Ba2CaNBi (space group P4/mmm) by PBE+D4 (remark: doubtful: the cell and its end members may not have kept one structure) -> ΔE_mix vs. Pm-3m Ba3NBi and Pm-3m Ca3NBi 55.01 meV/atom